First-principles data

Within LDA, Hf in the Cu matrix at −0.8 GPa and a temperature of 445 °C (remark: positive pressure is hydrostatic tension) is found to have an exchange barrier of 0.298 eV, a relaxation volume per solute atom of 10.6 Å³, an attempt rate of 3.88 THz and a log10 of the impurity diffusion coefficient in cm² s⁻¹ of -14.78.
LaMg2Ir3 (P6/mmm, hexagonal) was studied in DFT-PBE, where its computed band gap equals 0.00 eV.
The (0001) surface of KPtSb (P63/mmc) (another cut) was studied in DFT-PBE, where its surface energy σ equals 0.46 J/m2.
PbGeTe2(10-14) surface (R3m, rhombohedral) was studied in r2SCAN+rVV10, where its surface energy σ equals 0.34 J/m2.
NaPdGe (P4/nmm, tetragonal) was studied in r2SCAN+rVV10, where its ΔE_f equals -0.37 eV atom⁻¹.
lutetium oxychloride (P4/nmm, tetragonal) was studied in r2SCAN+D4, where its net magnetic moment μ equals 0.00 μ_B/atom.
Within r2SCAN+rVV10, BaPtGa (P213, cubic) is found to have a ΔE_f of -0.89 eV atom⁻¹.
HeTi8Mo4Al4 (I4/mmm, tetragonal) (without spin polarization) was studied in DFT-r2SCAN, where its ΔE_f equals -0.15 eV atom⁻¹.